compound; space group; case; functional; calculated E_g^dir [eV]
Al5As3Se3; Pmm2; at 2 GPa; DD-r²SCANH; 2.266